First-principles data

With ωB97M-V//ωB97X-D3(BJ), we obtain for the gas-phase dissociative ionization e⁻ + Zn(NHtBu)2 → Zn(NHtBu) + NHtBu⁺ (rearranged) + 2 e⁻ (remark: not checked against measurements) a thermodynamic energy threshold E_thr at 0 K of 8.35 eV. With DD-RSH-CAM, we obtain for silicon replacing gallium in CuAu-ordered GaAlAs2 (ordered alloy) a nearest-neighbour distance d_NN of Si (neighbour: As), charge +1 of 2.38 Å and an off-centre displacement of the Si atom at charge +1 of 0.01 Å. Calculations on a tantalum interstitial in β-Si3N4 in P63/m, no. 176 (charge +2, spin 3/2, about S6 symmetry, nucleus: Si with 4 N at 1.72 to 1.74 Å, 4.55 Å from the atom with the most spin, mean of 6 alike) with r2SCAN on HSE06 geometries yield a Voronoi spin population of the atom of 0.003 electrons. Calculations on substitutional cobalt in W in Pm-3n, no. 223 (lowest-energy inequivalent site) with r2SCAN meta-GGA yield a partial charge on cobalt from Bader analysis of -0.43 e, a μ(Co) of 1.56 Bohr magnetons, a relaxation volume of -5.6 Å³ and a minimum Co-W distance of 2.78 Å. With B2GP-PLYP-D3(BJ)//ωB97X-D3(BJ), we obtain for gaseous IrI(CO)⁺ (doublet, cation of: carbonyliodoiridium) an E_elec(S = 3/2) − E_elec(S = 1/2) of 0.71 eV. Calculations on the gas-phase reaction Al(N(CH3)2)2(acac) → Al(N(CH3)2)(acac) + N(CH3)2 (acac: acetylacetonate) with ωB97M-V//PBE0-D3(BJ) (remark: not checked against measurements) yield a heat of reaction, ΔH, at 298 K of 364.9 kJ mol⁻¹. Calculations on gaseous MoCl2 with PBE0-D3(BJ) yield a Mo-Cl bond distance, center to ligand of 2.263 Å, a q(Mo) of the central atom, IAO of 0.82 e and a Bader partial charge on the Mo centre of 1.15 e. Calculations on aqueous [Cu(C2H4N4)(OH)] (linear, singlet, ligand bound by 1 ring N, protonated at ring N; ligand, in any protonation state: 3-amino-1,2,4-triazole) with B3LYP-D4/C-PCM with no outer waters yield a maximum harmonic frequency ω_max of 3800 cm⁻¹.